Relaxed structures from a DFT study of Ruddlesden-Popper Sr5Ti4O13 with 2 Sn for Ti in 2 formula units; lowest arrangement found, stress-free

They can include metastable forms, forms that only their symmetry keeps from distorting, and reference structures, such as a clean host or a free molecule. Many lattices were held, and may come from another functional. Learned potentials proposed many of the starting structures, and made any amorphous part.

A crystal, started in the Ruddlesden–Popper n = 4 structure (SnSr5Ti3O13), loosely relaxed in PBEsol with the lattice free:
{"group": "C2/c", "cell": {"a": 5.531, "b": 36.286, "c": 5.531, "beta": 90.0}, "sites": [["O", "4e", 0, 0.0311, 0.75], ["O", "4e", 0, 0.1395, 0.75], ["O", "4e", 0, 0.2487, 0.75], ["O", "4e", 0, 0.3618, 0.75], ["O", "4e", 0, 0.469, 0.75], ["O", "8f", 0.1964, 0.1942, 0.04], ["O", "8f", 0.2099, 0.3058, 0.4464], ["O", "8f", 0.2455, 0.0851, 0.496], ["O", "8f", 0.246, 0.4149, 0.0045], ["Sn", "4e", 0, 0.3052, 0.75], ["Sr", "4e", 0, 0.0367, 0.25], ["Sr", "4e", 0, 0.1388, 0.25], ["Sr", "4e", 0, 0.25, 0.25], ["Sr", "4e", 0, 0.3612, 0.25], ["Sr", "4e", 0, 0.4632, 0.25], ["Ti", "4e", 0, 0.0845, 0.75], ["Ti", "4e", 0, 0.1937, 0.75], ["Ti", "4e", 0, 0.4159, 0.75]]}

A crystal, started in the Ruddlesden–Popper n = 4 structure (26 O, 2 Sn, 10 Sr and 6 Ti atoms), loosely relaxed in PBEsol with the lattice free:
44
Lattice="3.928 3.9281 0.0007 3.9215 -3.9216 -0.0017 -1.9618 -1.9697 -18.0704" pbc="T T T"
O 3.952 -2.302 -16.273
O 2.27 0.047 -16.258
Sn 1.933 -1.972 -16.158
Ti 5.86 -1.967 -16.127
O 1.6 -3.99 -16.037
O -0.085 -1.643 -16.022
O 5.764 -2.077 -14.167
Sr 3.858 -3.884 -14.148
O 2.061 -1.878 -14.119
Sr 3.849 0.037 -14.146
O 1.943 -3.932 -12.284
O -0.031 -1.986 -12.287
Ti 1.889 -1.926 -12.164
Ti 5.807 -1.927 -12.182
O 3.894 -1.933 -12.115
O 1.901 -0.003 -12.12
Sr 3.838 -3.922 -10.456
Sr 3.879 0.047 -10.44
O 5.946 -1.891 -10.251
O 1.855 -2.054 -10.245
O 3.997 -3.848 -8.038
O 3.803 -0.108 -7.956
Sr 1.926 -1.909 -7.799
Sr 5.805 -1.949 -7.806
O 5.802 0.238 -6.07
O 3.654 1.903 -6.058
Sn 3.892 -3.928 -5.973
Ti 3.899 0 -6.016
O 4.14 -1.911 -5.843
O 1.989 -0.251 -5.831
O 4 0.118 -3.964
O 3.743 -4.034 -3.94
Sr 1.975 -2.013 -3.906
Sr 1.987 1.91 -3.911
O 3.914 -1.962 -2.131
Ti 3.961 -0.056 -2.068
O 1.924 -0.019 -2.14
Ti 0.034 -0.061 -1.98
O 5.853 0.013 -1.904
O 3.888 1.967 -1.913
O 3.998 -3.807 -0.067
O 3.742 -0.107 -0.111
Sr 1.976 1.909 -0.114
Sr 5.913 1.915 -0.109

A crystal, started in the Ruddlesden–Popper n = 4 structure (SnSr5Ti3O13), loosely relaxed in PBEsol with the lattice free:
{"group": "P2_1", "cell": {"a": 5.548, "b": 5.541, "c": 18.294, "beta": 98.7}, "sites": [["O", "2a", 0.0119, 0.5031, 0.5621], ["O", "2a", 0.0267, 0.7069, 0.1188], ["O", "2a", 0.107, 0.2194, 0.1188], ["O", "2a", 0.1611, 0.2538, 0.325], ["O", "2a", 0.1644, 0.7536, 0.325], ["O", "2a", 0.1673, 0.5059, 0.7765], ["O", "2a", 0.2169, 0.498, 0.0028], ["O", "2a", 0.3295, 0.2477, 0.6658], ["O", "2a", 0.3367, 0.7486, 0.6658], ["O", "2a", 0.3872, 0.5059, 0.2208], ["O", "2a", 0.414, 0.8005, 0.8955], ["O", "2a", 0.4488, 0.5032, 0.4377], ["O", "2a", 0.4941, 0.2866, 0.8955], ["Sn", "2a", 0.194, 0.5038, 0.8897], ["Sr", "2a", 0.0309, 0.9951, 0.5736], ["Sr", "2a", 0.1401, 0.9925, 0.7779], ["Sr", "2a", 0.2508, 0.0184, 0.0001], ["Sr", "2a", 0.3619, 0.9913, 0.2221], ["Sr", "2a", 0.4583, 0.995, 0.4266], ["Ti", "2a", 0.0846, 0.4925, 0.6685], ["Ti", "2a", 0.3057, 0.5035, 0.1126], ["Ti", "2a", 0.4171, 0.4925, 0.3308]]}

A crystal, started in the Ruddlesden–Popper n = 4 structure (SnSr5Ti3O13), loosely relaxed in PBEsol with the lattice free:
{"group": "P2_1", "cell": {"a": 5.568, "b": 5.557, "c": 18.244, "beta": 98.75}, "sites": [["O", "2a", 0.0042, 0.4917, 0.5646], ["O", "2a", 0.0518, 0.2502, 0.1136], ["O", "2a", 0.0604, 0.7504, 0.1137], ["O", "2a", 0.1216, 0.7211, 0.3179], ["O", "2a", 0.1748, 0.4971, 0.7853], ["O", "2a", 0.1807, 0.2072, 0.3171], ["O", "2a", 0.2181, 0.4985, 0.0003], ["O", "2a", 0.2982, 0.7665, 0.6684], ["O", "2a", 0.3559, 0.2795, 0.6683], ["O", "2a", 0.3912, 0.4987, 0.2132], ["O", "2a", 0.4418, 0.4905, 0.4401], ["O", "2a", 0.4433, 0.2394, 0.9], ["O", "2a", 0.4574, 0.7384, 0.9], ["Sn", "2a", 0.4123, 0.4941, 0.3258], ["Sr", "2a", 0.032, 0.004, 0.5725], ["Sr", "2a", 0.1452, 0.9814, 0.7882], ["Sr", "2a", 0.2496, 0.9769, 0.9999], ["Sr", "2a", 0.3563, 0.9829, 0.2113], ["Sr", "2a", 0.4557, 0.0029, 0.4265], ["Ti", "2a", 0.0871, 0.4944, 0.672], ["Ti", "2a", 0.1961, 0.476, 0.8904], ["Ti", "2a", 0.3014, 0.476, 0.1052]]}

A crystal, started in the Ruddlesden–Popper n = 4 structure (26 O, 2 Sn, 10 Sr and 6 Ti atoms), loosely relaxed in PBEsol with the lattice free:
44
Lattice="3.9169 3.9137 0 3.9181 -3.9149 -0.0003 -1.9578 -1.9576 -18.117" pbc="T T T"
Sr 0.084 -3.875 -18.106
Sr 0.086 0.041 -18.105
O 2.035 1.834 -18.057
O 2.324 -3.955 -16.196
Sn 1.992 -1.943 -16.105
O 4.004 -1.61 -16.136
Ti 1.994 1.966 -16.063
O -0.02 -2.279 -16.026
O 1.657 0.065 -15.966
Sr 3.906 -3.926 -14.078
O 2.042 -2.041 -14.055
O 5.877 -1.849 -14.104
Sr 3.919 -0.011 -14.081
O 0.026 -1.923 -12.158
O 2.007 0.011 -12.199
O 1.954 -3.908 -12.066
Ti 1.959 -1.97 -12.098
O 3.947 -1.979 -12.11
Ti 5.869 -1.96 -12.111
Sr 0.025 -0.011 -10.381
Sr 3.902 0.006 -10.378
O 1.978 -1.894 -10.171
O 2.003 1.914 -10.175
O 0.044 -0.039 -7.924
O 3.935 0.067 -7.92
Sr 1.945 -1.954 -7.713
Sr 1.985 1.943 -7.718
Ti 3.912 -3.92 -5.997
O 3.913 -1.946 -6.029
Ti 3.919 -0.016 -5.985
O 5.901 -0.023 -5.986
O 1.989 0.033 -5.936
O 3.967 1.966 -5.896
O 3.915 -3.797 -4.04
Sr 1.957 -1.97 -4.013
Sr 5.866 -1.962 -4.018
O 4 -0.076 -3.992
O 2.045 -0.327 -2.069
O 3.618 1.915 -2.129
Sn 0.036 0.011 -1.989
Ti 3.949 0.014 -2.032
O 5.857 0.344 -1.959
O 4.285 -1.893 -1.9
O 3.873 0.125 -0.038

A crystal, started in the Ruddlesden–Popper n = 4 structure (SnSr5Ti3O13), relaxed in PBEsol with the lattice free:
{"group": "Cc", "cell": {"a": 36.19, "b": 5.543, "c": 5.539, "beta": 90.16}, "sites": [["O", "4a", 0.0275, 0.2644, 0.498], ["O", "4a", 0.0799, 0.0045, 0.7544], ["O", "4a", 0.0831, 0.4969, 0.2466], ["O", "4a", 0.1354, 0.2297, 0.4975], ["O", "4a", 0.1904, 0.4359, 0.8146], ["O", "4a", 0.1956, 0.0643, 0.1862], ["O", "4a", 0.2504, 0.272, 0.5041], ["O", "4a", 0.3022, 0.0118, 0.7649], ["O", "4a", 0.3063, 0.4868, 0.2399], ["O", "4a", 0.3575, 0.2319, 0.5049], ["O", "4a", 0.4094, 0.4995, 0.7532], ["O", "4a", 0.4126, 0.0017, 0.2509], ["O", "4a", 0.4653, 0.2643, 0.5046], ["Sn", "4a", 0.1928, 0.2499, 0.5005], ["Sr", "4a", 0.0331, 0.2541, 0.0042], ["Sr", "4a", 0.1349, 0.2487, 0.0086], ["Sr", "4a", 0.2516, 0.2521, 0.9919], ["Sr", "4a", 0.3568, 0.2497, 0.9904], ["Sr", "4a", 0.4596, 0.254, 0.9969], ["Ti", "4a", 0.0808, 0.2494, 0.5069], ["Ti", "4a", 0.3041, 0.2495, 0.488], ["Ti", "4a", 0.412, 0.2494, 0.493]]}

A crystal, started in the Ruddlesden–Popper n = 4 structure (SnSr5Ti3O13), relaxed in r2SCAN+rVV10 with the lattice free:
{"group": "Aea2", "cell": {"a": 5.539, "b": 5.538, "c": 36.306}, "sites": [["O", "4a", 0, 0, 0.2788], ["O", "4a", 0, 0, 0.3866], ["O", "4a", 0, 0, 0.4938], ["O", "4a", 0, 0, 0.6082], ["O", "4a", 0, 0, 0.7162], ["O", "8b", 0.1882, 0.1882, 0.0509], ["O", "8b", 0.2393, 0.2607, 0.4399], ["O", "8b", 0.2461, 0.2539, 0.6621], ["O", "8b", 0.2488, 0.2488, 0.8331], ["Sn", "4a", 0, 0, 0.551], ["Sr", "4a", 0, 0, 0.1087], ["Sr", "4a", 0, 0, 0.2108], ["Sr", "4a", 0, 0, 0.7842], ["Sr", "4a", 0, 0, 0.8873], ["Sr", "4a", 0, 0, 0.9925], ["Ti", "4a", 0, 0, 0.3321], ["Ti", "4a", 0, 0, 0.44], ["Ti", "4a", 0, 0, 0.6627]]}

A crystal, started in the Ruddlesden–Popper n = 4 structure (SnSr5Ti3O13), relaxed in LDA with the lattice free:
{"group": "Cc", "cell": {"a": 35.892, "b": 5.486, "c": 5.481, "beta": 90.14}, "sites": [["O", "4a", 0.0273, 0.2628, 0.4992], ["O", "4a", 0.0801, 0.0047, 0.7556], ["O", "4a", 0.083, 0.4962, 0.2472], ["O", "4a", 0.1353, 0.2323, 0.4986], ["O", "4a", 0.1908, 0.4341, 0.8164], ["O", "4a", 0.1952, 0.066, 0.1844], ["O", "4a", 0.2504, 0.2695, 0.5019], ["O", "4a", 0.3025, 0.014, 0.7642], ["O", "4a", 0.3061, 0.4855, 0.2357], ["O", "4a", 0.3575, 0.2332, 0.502], ["O", "4a", 0.4095, 0.4986, 0.7518], ["O", "4a", 0.4125, 0.0017, 0.2487], ["O", "4a", 0.4655, 0.2632, 0.5021], ["Sn", "4a", 0.1928, 0.25, 0.5005], ["Sr", "4a", 0.033, 0.2534, 0.0029], ["Sr", "4a", 0.1347, 0.2487, 0.0067], ["Sr", "4a", 0.2517, 0.2519, 0.9947], ["Sr", "4a", 0.3569, 0.2495, 0.9942], ["Sr", "4a", 0.4596, 0.2535, 0.9988], ["Ti", "4a", 0.0808, 0.2495, 0.5042], ["Ti", "4a", 0.3041, 0.2497, 0.4937], ["Ti", "4a", 0.412, 0.2495, 0.4969]]}
